formula & case & functional & remark & result \\
\hline
amorphous HfO2 with 6.7 OH per nm² & reaction C7H18NO3Si* + H* → C7H19NO3Si at a full inhibitor layer of (3-aminopropyl)triethoxysilane (bound by APTES + H* → SiC7H18NO2* + C2H6O; 1.7 per nm²), 1.19 nm² cell & r2SCAN+rVV10 & one patch of a glass that a learned potential made; the reference surface relaxed to a lower form & H-O distance at the transition state (a bond that the reaction forms) 1.12 Å; O-H distance at the transition state (a bond that the reaction breaks) 1.37 Å; N-Hf distance at the transition state (a bond that the reaction breaks) 2.40 Å; O-Hf distance at the transition state (a bond that the reaction breaks, shorter of two) 2.27 Å; O-Hf distance at the transition state (a bond that the reaction breaks, longer of two) 3.70 Å; lower bound on the transition state's imaginary frequency 549 cm-1 \\
pristine (100) surface of TiN & reaction RuCpEt(CO)2 → Ru(C5H5)Et(CO)* + CO* (RuCpEt(CO)2 = dicarbonyl(cyclopentadienyl)(ethyl)ruthenium) at a full inhibitor layer of bis(dimethylamino)dimethylsilane (bound by SiMe2(NMe2)2 → SiC4H12N* + C2H6N*; 1.1 per nm²), 1.78 nm² cell & optB88-vdW//r2SCAN+rVV10 & not checked against measurements; its electronic state is in doubt & reaction energy (from the separated reactants to the adsorbed products) 0.18 eV \\
clean W(110) & reaction C4H9S* + H2 → BuSH + H* at a full inhibitor layer of butanethiol (bound by BuSH → C4H9S* + ½ H2; 6.1 per nm²), 1.48 nm² cell & rev-vdW-DF2//r2SCAN+rVV10 & r2SCAN+rVV10 missed its lab check on layers' densities and losses; a higher saddle may lie on the way; a lower path may exist & transition-state energy (relative to the separated reactants) 0.84 eV; largest barrier from a minimum on the path itself 1.72 eV \\